Simulation summary

Formula; Space group; Method; Formation energy [eV/atom]
BaCd4La; F-43m; r2SCAN; -0.32